Calculated properties

Calculations on MoCl₂ adsorbed on the Mo/N-terminated (001) surface of β-Mo₂N with RPBE//rev-vdW-DF2 (remark: the same calculation in rev-vdW-DF2 missed its lab check) yield an E_f [reference phases: Mo(s), HCl(g), H₂(g)] of -1.73 eV.

With optB88-vdW//rev-vdW-DF2, we obtain for AlH₂ adsorbed on the Al/Ni termination of NiAl(110) (remark: the same calculation in rev-vdW-DF2 missed its lab check) a formation energy with respect to solid Al and gas-phase H₂ of -0.67 eV.

With HISS, we obtain for extra H atom at an interstitial site near the amorphous Al₂O₃/amorphous InGaZn₄O₇ interface (4.5 Å from interface 1 in a-Al₂O₃, bonded to 1 O for q = +1 and to 2 Al for q = -1, EF at the VBM of a-InGaZn₄O₇, relative to H₂ molecules) (remark: one site in one model; not checked against measurements) a formation energy (q = +1) of -3.59 eV, a formation energy (q = 0) of 2.49 eV and a formation energy (q = -1) of 4.95 eV.

Calculations on the F-for-O substitution in amorphous In-Zn oxide with 2 In to every 1 Zn (O site initially coordinated by four In (2.07, 2.15, 2.23, 2.52 Å), Fermi level at the CBM, chemical potentials from ½F₂ and ½O₂) with HSE (remark: a learned potential made the glass; not checked against measurements; one site in one model) yield a defect formation energy, q = +1 of -1.53 eV.

With RPBE//rev-vdW-DF2, we obtain for CH₃C(CH)OH on Ir(111) (remark: the same calculation in rev-vdW-DF2 missed its lab check; some starts fell apart, so it may be short-lived) an E_form (ref. CH₄(g), H₂O(g), H₂(g)) of 3.77 eV.

With optB88-vdW//rev-vdW-DF2, we obtain for H* on Mo(321) with 9.0 pre-adsorbed C* per nm² (supercell area of 1.11 nm²) (remark: the same calculation in rev-vdW-DF2 missed its lab check on clean surfaces; the surface itself rearranges; the search may have missed a lower arrangement of the layer; may include a further rebuilding of the surface) a ΔE_form, H₂(g) reference of -0.56 eV and a ΔE_ads relative to the clean surface (positive = weaker adsorption) of 0.19 eV.

With r²SCAN, we obtain for extra O atom at an interstitial site near the amorphous Al₂O₃/amorphous InGaZnO₄ interface (2.3 Å inside a-InGaZnO₄ from interface 1, coordinated by 2 O (q = +2) or by 2 Ga and 1 Zn (q = -2), EF = EV of a-InGaZnO₄, O₂ molecule reference) (remark: one site in one model; includes a wider rearrangement of the stack; not checked against measurements) a formation energy (q = +2) of 0.48 eV.

Calculations on a peroxide-type STH defect (q = +2) in a-InGaZnO (In/Ga/Zn = 5/1/6) (on atoms within a few Å of an O site at the top of the valence band, originally bonded to Zn at 1.89 Å, Zn at 1.93 Å, Zn at 1.95 Å, Zn at 2.04 Å, Fermi level at the conduction band minimum, against the perfect film) with HSE (remark: a learned potential made the glass; not checked against measurements, and a related check on crystals missed; one site in one model) yield a defect formation energy, q = +2 of 2.87 eV.

With optB88-vdW//rev-vdW-DF2, we obtain for Ta(HN(CH3)2)(N(CH3)2)(NH) adsorbed on N-terminated ε-TaN(10-11) (remark: the same calculation in rev-vdW-DF2 missed its lab check) a formation energy w.r.t. Ta(s) + CH₄(g) + NH₃(g) + H₂(g) of -0.78 eV.

With RPBE//rev-vdW-DF2, we obtain for CH₂C(C)CHO on Ru(101̄5) (remark: the same calculation in rev-vdW-DF2 missed its lab check) an E_form (ref. CH₄(g), H₂O(g), H₂(g)) of 4.91 eV.

With PBEsol on r2SCAN geometries, we obtain for V_{Hf} (q = 0) in hafnium nitride in Fm3̄m (Δμi ≤ 0 and vacancy E_f ≥ 0 as the only bounds on the rich limits, no limits from other compounds) (remark: not checked against measurements) a formation energy under Hf-rich conditions of 1.90 eV and a formation energy under N-rich conditions of 0.00 eV.

Calculations on CH₃CNCH₃ on Cu(111) with RPBE//rev-vdW-DF2 (remark: the same calculation in rev-vdW-DF2 missed its lab check) yield an E_form (ref. CH₄(g), NH₃(g), H₂(g)) of 4.63 eV.

With HSE, we obtain for substitutional N at the O site in a-InGaZnO with In:Ga:Zn = 3:2:1 (averaged over 3 sites with the defect anion coordinated by 2 In and 2 Ga, EF at the CBM, referenced to ½N₂ and ½O₂) (remark: a learned potential made the glass; not checked against measurements, and a related check on crystals missed) a defect formation energy, q = -1 of 3.66 eV.

Calculations on CH2CHCO adsorbed on Rh(111) with RPBE//rev-vdW-DF2 (remark: the same calculation in rev-vdW-DF2 missed its lab check) yield an E_form (ref. CH₄(g), H₂O(g), H₂(g)) of 4.18 eV.

Calculations on vacant O site near the junction of GeO₂ with the (001) surface of Ge (0.1 Å into a-GeO₂ from interface 2, 2 Ge neighbors (EF = E_VBM of Ge, μ set by O₂ molecules)) with HISS (remark: one site in one model; not checked against measurements) yield a formation energy (q = 0) of 3.01 eV, a formation energy (q = -1) of 5.30 eV and a formation energy (q = -2) of 6.27 eV.

With r2SCAN+rVV10//rev-vdW-DF2, we obtain for cyclo[CCCH₂CCHCHCHCH] on the Si termination of PtSi(011) (axis setting b < a < c) (remark: the same calculation in rev-vdW-DF2 missed its lab check) a formation energy referenced to gas-phase CH₄ and H₂ of 11.07 eV.

Calculations on F interstitial in 2:1:1 (In:Ga:Zn) amorphous In-Ga-Zn oxide (site where it relaxes to a fluoride ion in the -1 charge state, F coordinated to Ga (2.05 Å) and In (2.41 Å), Fermi level at the CBM, relative to ½F₂) with HSE (remark: a learned potential made the glass; not checked against measurements; one site in one model) yield a defect formation energy, q = -1 of -2.51 eV.

Calculations on the F-for-O substitution in amorphous In-Zn oxide with 5 In to every 1 Zn (on a threefold O site with In neighbors at 2.10, 2.11 and 2.15 Å in the pristine host, Fermi energy at the conduction band edge, with respect to ½F₂ and ½O₂) with r²SCAN (remark: a learned potential made the glass; not checked against measurements; one site in one model; may include the glass's own relaxation) yield a defect formation energy, q = +1 of -1.77 eV.

With r2SCAN+rVV10//rev-vdW-DF2, we obtain for Ti(CH₂)Cl₃ adsorbed on the Si-terminated C54 TiSi₂(111) surface (remark: the same calculation in rev-vdW-DF2 missed its lab check) a formation energy w.r.t. Ti(s) + CH₄(g) + HCl(g) + H₂(g) of -3.85 eV.

With rev-vdW-DF2, we obtain for SiH₃ adsorbed on the ScSi (010) face terminated by scandium and silicon (c axis shortest, b axis longest) (remark: this method missed its lab check) a formation energy referenced to gas-phase SiH₄ and H₂ of -0.97 eV.

With r²SCAN, we obtain for interstitial O in amorphous In-Ga-Zn oxide (In:Ga:Zn = 1:1:2) (at a site where it rests at charge 0 as a peroxide ion, with O bonded to Ga at 1.94 Å, Zn at 1.98 Å, Zn at 2.24 Å, and O bonded to Zn at 2.09 Å, Zn at 2.22 Å, Fermi level at the conduction band minimum, against ½O2) (remark: a learned potential made the glass; not checked against measurements, and a related check on crystals missed; one site in one model) a defect formation energy, q = 0 of 0.68 eV and a defect formation energy, q = -2 of -1.18 eV.

With RPBE//rev-vdW-DF2, we obtain for OH on Si-terminated tetragonal WSi₂(112) (remark: the same calculation in rev-vdW-DF2 missed its lab check) a formation energy referenced to gas-phase H₂O and H₂ of -1.14 eV.

With HSE, we obtain for O interstitial in 1:3:2 (In:Ga:Zn) amorphous In-Ga-Zn oxide (at a site where it rests at charge 0 as a peroxide ion, with O bonded to Ga at 1.87 Å, Zn at 2.03 Å, and O bonded to Zn at 2.13 Å, In at 2.20 Å, Fermi level at the conduction band minimum, against ½O2) (remark: a learned potential made the glass; not checked against measurements, and a related check on crystals missed; a single hole may be bound too weakly; one site in one model) a defect formation energy, q = -1 of 0.22 eV.

Calculations on extra H atom at an interstitial site near the amorphous Al₂O₃/amorphous In₃GaZn₂O₈ interface (3.6 Å inside a-In₃GaZn₂O₈ from interface 2, coordinated by 1 O (q = +1) or by 1 In and 1 Zn (q = -1), EF = EV of a-In₃GaZn₂O₈, H₂ molecule reference) with HSE (remark: one site in one model; not checked against measurements) yield a formation energy (q = +1) of -3.05 eV and a formation energy (q = -1) of 2.85 eV.

Calculations on self-trapped holes (a peroxide at charge +2) in amorphous In-Ga-Zn oxide (In:Ga:Zn = 3:1:1) (on atoms within a few Å of an O site at the top of the valence band, originally bonded to Zn at 1.88 Å, Zn at 1.97 Å, In at 2.09 Å, Fermi level at the conduction band minimum, against the perfect film) with HSE (remark: a learned potential made the glass; not checked against measurements, and a related check on crystals missed; one site in one model) yield a defect formation energy, q = +2 of 3.18 eV.

With RPBE on r2SCAN geometries, we obtain for V_{P} (q = 0) in molybdenum phosphide in P6̄m2 (remark: not checked against measurements) an E_form vs. elemental bulk P of 2.80 eV.

Calculations on O interstitial in 3:1:2 (In:Ga:Zn) amorphous In-Ga-Zn oxide (EF = E_CBM, μ_O = ½E(O₂), peroxide site, bond lengths at q = 0: O(1)–Ga 1.89 Å, O(1)–In 2.25 Å, O(2)–In 2.29 and 2.31 Å) with HSE06 (relaxed in HSE06) (remark: a learned potential made the glass; not checked against measurements, and a related check on crystals missed; one site in one model; a lower form of another sort isn't counted) yield a defect formation energy, q = -1 of 0.89 eV.

With optB88-vdW//rev-vdW-DF2, we obtain for CHNH adsorbed on the Al/Rh termination of RhAl(110) (remark: the same calculation in rev-vdW-DF2 missed its lab check) an E_form (ref. CH₄(g), NH₃(g), H₂(g)) of 1.28 eV.

With r²SCAN, we obtain for the N-for-O substitution in amorphous In-Ga oxide with 1 In to every 5 Ga (on a threefold O site with Ga neighbors at 1.85, 1.90 and 1.91 Å in the pristine host, Fermi energy at the conduction band edge, with respect to ½N₂ and ½O₂) (remark: a learned potential made the glass; not checked against measurements, and a related check on crystals missed; one site in one model) a defect formation energy, q = +1 of 5.59 eV and a defect formation energy, q = -1 of 2.87 eV.

Calculations on a neutral Ni vacancy in NiSi in Pnma with optB86b-vdW on r2SCAN geometries (remark: not checked against measurements) yield an E_form vs. elemental bulk Ni of 1.93 eV.

Calculations on surface-bound TiH(CH₃)Cl₂ on aluminum-terminated Al₃Ti(110) with r2SCAN+rVV10//rev-vdW-DF2 (remark: the same calculation in rev-vdW-DF2 missed its lab check) yield a formation energy w.r.t. Ti(s) + CH₄(g) + HCl(g) + H₂(g) of -4.22 eV.

With rev-vdW-DF2, we obtain for Mo(CO)5 adsorbed on Si-terminated tetragonal MoSi2(112) precovered with 15.7 Si per nm² (1.65 nm² cell) (remark: this method missed its lab check on clean surfaces; the search may have missed a lower arrangement of the layer; the layer is metastable) a formation energy w.r.t. Mo(s) + CH₄(g) + H₂O(g) + H₂(g) of 8.32 eV and a ΔE_ads relative to the clean surface (positive = weaker adsorption) of -0.10 eV.